According to RPBE//r2SCAN+rVV10, the reaction H* + H* → H2(g) (recombinative desorption) with one atom from each of two neighbouring top atoms that aren't dimerised (SiH-H and SiH-H) on H-covered Si(001)-2×1, strained by +1.5% in its plane (2.44 nm² cell) (remark: r2SCAN+rVV10 missed its lab check on barriers; a lower path may exist) has an activation energy of 2.60 eV and an E_b,rev referenced to the adsorbed products of 2.65 eV. According to HSE06-D3(BJ)//r2SCAN+rVV10, the reaction O-H* + Ru(acac)2(CO)2 → O-Ru(acac)(CO)2* + Hacac (Ru(acac)2(CO)2 = bis(acetylacetonato)dicarbonylruthenium) on methylated amorphous SiO2 with 2.8 Si-CH3/nm² and 1.4 OH/nm² (model of SiOCH) (1.45 nm² supercell) (remark: r2SCAN+rVV10 missed its lab check on barriers; one patch of a glass that a learned potential made; the slab may have a lower form) has an activation energy E_a referenced to the adsorbed state of 1.13 eV and a ΔE‡ relative to the separated reactants of -0.05 eV.